Crystal, Space group, Method, Formation energy per atom [eV per atom]
iron mononitride, "Fm-3m, no. 225", r2SCAN, 0.08